First-principles data

Compound  Case  Theory  Remark  Ground-state C partial charge from intrinsic atomic orbitals [e]
SiO$_2$ on a 4H-SiC(11$\bar{2}$0) substrate  C atom (bonded to 4 Si at 1.88 Å; 3.1 Å from the defect's centre; 3.7 Å into the 4H-SiC from the interface) at a C vacancy (charge 0; 6.9 Å into the 4H-SiC from the interface) in a stack  HSE06  one small model of the interface  -1.05